crystal  symmetry  case  theory  remark  result
Cs4SnO4  C2/c  -  GGA-PBE  without LO-TO splitting  highest zone-center phonon frequency 585 cm-1
SnSSe  P3m1  +2.4% uniaxial strain along [1-100], other dimensions held  PBE0@PBE  -  calculated smallest direct gap 2.217 eV
barium bismuthate  Pm-3m  -  r²SCAN  -  density of states within about 0.2 eV of the Fermi level 0.153 states/eV per atom
ZrMoSiGe  P4/mmm  -  GGA-PBEsol  -  volume 16.0 Å³/atom
zinc silicon nitride  P-6m2  -  PBE+D3(BJ)  -  density of states within about 0.2 eV of the Fermi level 0.273 states/eV per atom; mean Fermi velocity 5.114 10⁵ m/s
PbHgTe2  R3m  (0001) in-plane biaxial strain of +1.2%  MACE-MPA-0+D3(BJ) (machine-learned potential)  -  volume 36.8 Å³/atom
TaTi4C5  R-3m  (0001) in-plane biaxial strain of -0.75%  GGA-PBEsol  -  strain normal to the (0001) plane 0.439 %
corundum-type gallium oxide  -  (0001) in-plane biaxial strain of +3%  GGA-PBEsol  -  hole mass (harmonic mean over directions) 1.601 m_e; mean in-plane stress, positive in tension 12.78 GPa
Li2TiMoO6  P4/mmm  under 20 GPa pressure  r²SCAN  doubtful  density of states within about 0.2 eV of the Fermi level 0.042 states/eV per atom
AlBN2  P3m1  -  CHGNet 0.3.0 (machine-learned potential)  without LO-TO splitting  highest zone-center phonon frequency 964 cm-1
In5N2Sb3  I-4m2  (001) in-plane biaxial strain of +1.6%  GGA-PBE  -  density of states within about 0.2 eV of the Fermi level 0.352 states/eV per atom; energy relative to the unstrained cell 1.664 meV/atom; mean in-plane stress, positive in tension 0.651 GPa
K3NbO8  I-42m  -  r²SCAN  -  mean electron effective mass 2.49 m_e